{"formula": "Hf3NiPt2Zn3", "sg": "P-62m, #189", "xc": "r²SCAN", "interband contribution to ε2 at 3 eV": 13, "interband contribution to ε2 at 5 eV": 8.9}
{"formula": "Hf5Zn4Al", "sg": "P4/mmm, #123", "xc": "r²SCAN", "interband contribution to ε2 at 3 eV": 16, "interband contribution to ε2 at 5 eV": 6.8}
{"formula": "Y2Cu2Sb", "sg": "P4/mbm, #127", "xc": "r²SCAN", "interband contribution to ε2 at 3 eV": 14, "interband contribution to ε2 at 5 eV": 6.8}
{"formula": "Ba2Mg6ZnAl", "sg": "R-3m, #166", "xc": "r²SCAN", "interband contribution to ε2 at 3 eV": 7.8, "interband contribution to ε2 at 5 eV": 2.1}
{"formula": "WPt9Ga2", "sg": "P4/mmm", "xc": "r²SCAN", "interband contribution to ε2 at 0.5 eV": 49, "interband contribution to ε2 at 0.75 eV": 33, "interband contribution to ε2 at 1 eV": 34, "interband contribution to ε2 at 1.25 eV": 39, "interband contribution to ε2 at 1.5 eV": 36, "interband contribution to ε2 at 2 eV": 38}
{"formula": "Ca3AuZn3", "sg": "C2/m", "xc": "r²SCAN", "interband contribution to ε2 at 3 eV": 5.0, "interband contribution to ε2 at 5 eV": 3.8}
{"formula": "Zr5AgSn3", "sg": "P63/mcm, #193", "xc": "r²SCAN", "interband contribution to ε2 at 3 eV": 13, "interband contribution to ε2 at 5 eV": 12}
{"formula": "Sc2AuZn2", "sg": "Cm, #8", "xc": "r²SCAN", "interband contribution to ε2 at 3 eV": 10, "interband contribution to ε2 at 5 eV": 7.4}
{"formula": "YPtZn11", "sg": "C2/m", "xc": "r²SCAN", "interband contribution to ε2 at 0.5 eV": 118, "interband contribution to ε2 at 0.75 eV": 65, "interband contribution to ε2 at 1 eV": 41, "interband contribution to ε2 at 1.25 eV": 31, "interband contribution to ε2 at 1.5 eV": 25, "interband contribution to ε2 at 2 eV": 17}
{"formula": "HfIrGa", "sg": "Pnma, #62", "xc": "r²SCAN", "interband contribution to ε2 at 3 eV": 18, "interband contribution to ε2 at 5 eV": 11}
{"formula": "MgZr3Co4", "sg": "R-3m", "xc": "r²SCAN", "interband contribution to ε2 at 3 eV": 19, "interband contribution to ε2 at 5 eV": 10}
{"formula": "La2Au4GaSi3", "sg": "P-4m2", "xc": "r²SCAN", "interband contribution to ε2 at 3 eV": 13, "interband contribution to ε2 at 5 eV": 7.5}
{"formula": "Y3Cu2Ga", "sg": "P-3m1, #164", "xc": "r²SCAN", "interband contribution to ε2 at 0.5 eV": 82, "interband contribution to ε2 at 0.75 eV": 38, "interband contribution to ε2 at 1 eV": 20, "interband contribution to ε2 at 1.25 eV": 16, "interband contribution to ε2 at 1.5 eV": 15, "interband contribution to ε2 at 2 eV": 13}
{"formula": "Ba4InP4", "sg": "P42/nmc", "xc": "r2SCAN+rVV10", "interband contribution to ε2 at 0.5 eV": 11, "interband contribution to ε2 at 0.75 eV": 4.4, "interband contribution to ε2 at 1 eV": 1.9, "interband contribution to ε2 at 1.25 eV": 1.6, "interband contribution to ε2 at 1.5 eV": 1.5, "interband contribution to ε2 at 2 eV": 3.2}
{"formula": "YGa2Bi", "sg": "P4/mmm, #123", "xc": "r²SCAN", "interband contribution to ε2 at 0.5 eV": 140, "interband contribution to ε2 at 0.75 eV": 95, "interband contribution to ε2 at 1 eV": 56, "interband contribution to ε2 at 1.25 eV": 44, "interband contribution to ε2 at 1.5 eV": 37, "interband contribution to ε2 at 2 eV": 27}
{"formula": "HfTe", "sg": "Pnma, #62", "xc": "r²SCAN", "interband contribution to ε2 at 3 eV": 12, "interband contribution to ε2 at 5 eV": 12}